Computed values

- WHfTe2S2 in Cm: rSCAN (remark: doubtful: it includes the strain energy of another functional's geometry) excess enthalpy over a mechanical mixture of Cm WHfTe4 and Cm WHfS4 -12.29 meV/atom